{"compound": "methylated amorphous SiO2 (a model of SiOCH), with 2.8 Si-CH3 and 1.4 OH per nm²", "system": "reaction O-H* + SnCl4 → O-SnCl3* + HCl, 1.45 nm² cell, gas at 10 Pa", "method": "transition-state theory on r2SCAN+rVV10", "remark": "this method missed its lab check on sticking probabilities; one patch of a glass that a learned potential made; the slab may have a lower form", "log10 of the net rate per site in s⁻¹ at 150 °C, for this reaction in the absence of competing ones": -2.3, "log10 of the net rate per site in s⁻¹ at 250 °C, for this reaction in the absence of competing ones": -1.9, "log10 of the net rate per site in s⁻¹ at 350 °C, for this reaction in the absence of competing ones": -1.7, "log10 of the net rate per site in s⁻¹ at 450 °C, for this reaction in the absence of competing ones": -1.5}